{"formula": "ordered Na1.75Li0.25O", "sg": "P-43m, cubic", "xc": "DFT-PBEsol", "remark": "doubtful: the cell and its end members may not have kept one structure", "energy relative to the composition-weighted average of Li2O and Na2O in their Fm-3m forms [meV atom⁻¹]": 44.37}
{"formula": "NaLiO", "sg": "F-43m, cubic", "xc": "DFT-PBE", "remark": "doubtful: the cell and its end members may not have kept one structure", "energy relative to the composition-weighted average of Li2O and Na2O in their Fm-3m forms [meV atom⁻¹]": 141.0}